Computed values

PBEsol predicts that orthorhombic CrFeIr2 (Pmm2) (1/1 superlattice) has a near-Fermi-level density of states (DOS, window half-width ≈ 0.4 eV) of 0.938 states/eV per atom.

PBEsol gives hexagonal PuIr3B2 (P6/mmm) a near-Fermi-level density of states (DOS, window half-width ≈ 0.4 eV) of 1.006 states/eV per atom, a spin polarization ratio near the Fermi energy of 79.66 % and a highest spin magnetic moment among all atomic sites of 4.799 μ_B.

PBEsol predicts that Pd2AlCu (P4/mmm) (1 + 1 superlattice) has a near-Fermi-level density of states (DOS, window half-width ≈ 0.4 eV) of 0.204 states/eV per atom.

TASK gives Fe3AlSiGe (Pmma) (2 + 2 superlattice) a near-Fermi-level density of states (DOS, window half-width ≈ 0.4 eV) of 0.562 states/eV per atom.